rhombohedral NbSc2LiO6 (R3) by PBEsol0+SOC => elastic constant C33 165.4 GPa, elastic constant C44 62.42 GPa, Poisson's ratio (Hill average) 0.254, longitudinal speed of sound in a polycrystal 7.063 km/s, transverse speed of sound in a polycrystal 4.057 km/s, elastic Debye temperature 598.8 K
tetragonal Sc2CdS4 (P-42m) by DFT (r2SCAN) => static dielectric constant 9
orthorhombic PdYAs (Pnma) by DFT-PBEsol => formation energy -1.3 eV per atom
tetragonal Al2PdRu (P4/mmm) by DFT-PBEsol => volume 13 Å³ per atom
PtCuAgZn (P4mm) by vdW-DF3-opt2 => volume 14 Å³ per atom
LiBaInSb2 (I-4m2) by DFT-PBEsol => lowest optical phonon at the zone centre (negative if imaginary) 60.40 cm⁻¹
rhombohedral ordered Cd0.6Hg0.4Se (R3m), biaxially strained by +0.5% in the (10-10) plane by PET-OMat-S (machine-learned potential) => energy relative to the unstrained cell 0.310 meV/atom, mean in-plane stress, positive in tension 0.320 GPa
hexagonal ordered BCl1.5I1.5 (P-6), P = 0.5 GPa by optPBE-vdW => lowest optical phonon at the zone centre (negative if imaginary) 34.23 cm⁻¹
tetragonal InP2O4Br (P4/mmm) by EV93 => density of states within about 0.2 eV of the Fermi level 0.092 states/eV per atom
trigonal Al2CuPt3 (P3m1), biaxially strained by +3.6% in the (0001) plane by r2SCAN+D3(BJ)-ATM => volume 15 Å³ per atom
hexagonal MnHfGe (P-62m) by TPSS (remark: doubtful: it includes the strain energy of another functional's geometry) => formation energy -0.6 eV per atom
Rh2CuTi3 (Cmmm) by PET-OMat-S (machine-learned potential) => shear modulus (Hill average) 32.87 GPa, Young's modulus (Hill average) 92.36 GPa, Poisson's ratio (Hill average) 0.405, longitudinal speed of sound in a polycrystal 5.172 km/s, transverse speed of sound in a polycrystal 2.065 km/s, elastic Debye temperature 283.5 K